Simulation summary

With rev-vdW-DF2//r²SCAN+rVV10, we obtain for the etch step (*O)2Si(OH)2 + HF(g) + HF(g) → (*O)2SiF(OH) + HF(g) + H2O(g) (HF replacing OH, with a second HF as the proton's relay) on a-SiO2 surface, OH coverage 4.1 nm⁻² (initial Si site coordination: 4 O at 1.60/1.63/1.64/1.64 Å, A_cell = 1.45 nm²) (remark: r2SCAN+rVV10 missed its lab check on barriers; a higher saddle may lie on the way; one patch of a glass that a learned potential made; one site of one small amorphous model; the surface is metastable, as it has a lower form) an activation barrier (from the adsorbed state) of 0.81 eV, a transition-state energy (relative to the separated reactants) of -0.44 eV, a reverse barrier (from the adsorbed products) of 0.50 eV and an overall barrier (largest rise from any state to a later one, desorption included) of 1.12 eV.